When wurtzite gallium(III) antimonide (under biaxial strain of -2% in the (10$\bar{1}$0) plane) is calculated with DFT-PBEsol, the V/N is 27.7 Å³ per atom.

When NbVO$_{4}$ (I4$_{1}$md) ([001] axis strained uniaxially by -1.5%) is calculated with DFT-PBEsol, the cell parameter a is 6.654 Å, the length of lattice vector c is 5.799 Å, the density is 5.377 g/cm³, the mean nearest-neighbor separation is 1.948 Å, the shortest V nearest-neighbour distance is 1.952 Å and the d$_{max}$ from V to its first coordination shell is 1.994 Å.

We ran DFT-r2SCAN on Al$_{4}$P$_{3}$As (R3m) and found that its effective mass of electrons is 0.33 m₀.

We ran GFN1-xTB (tight binding) on Ga3AlN4 (P3m1) (+1% biaxial strain in the (0001) plane, other dimensions held) and found that its strain energy E$_{s}$ is 1.870 meV/atom and its ⟨σ$_{∥}$⟩ (tension positive) is 2.286 GPa.

We ran PET-OMAD-S (machine-learned potential) on Zn$_{3}$SeTe$_{2}$ (P3m1) and found that its wavenumber of the lowest-lying optical phonon at the Brillouin zone centre (negative if imaginary) is 38.72 cm^-1.

When Ca$_{4}$AsSbO (I4mm) is calculated with DFT-PBE (remark: doubtful: it includes the strain energy of another functional's geometry), the heat of formation is -1.66 eV per atom.

When PbMg2SeTe2 (Imm2) (-1% uniaxial strain along [010]) is calculated with BLYP+D3, the V/N is 35.4 Å³ per atom.

We ran DFT-PBE on M'-yttrium orthotantalate (at p = 10 GPa) and found that its effective mass of electrons is 1.70 m₀.

We ran DFT-PBE on Ge7C (P-43m) (remark: without LO-TO splitting) and found that its ω$_{max}$(Γ) is 478 cm^-1.

We ran PBE+D3(BJ) on vanadium(IV) sulfide (VS$_{2}$) (P$\bar{3}$m1) and found that its V/N is 16.0 Å³ per atom.

We ran DFT-PBE on a 2D form of vanadium(IV) selenide (VSe$_{2}$) and found that its spin polarisation near the Fermi level is -10.08 % and its average in-plane Young's modulus of the sheet is 67.20 N/m.

We ran DFT-PBE on Ti$_{2}$Ag (I4/mmm) (same cell size and shape as Zr$_{2}$Ag) and found that its mean Fermi speed is 3.074 10⁵ m/s.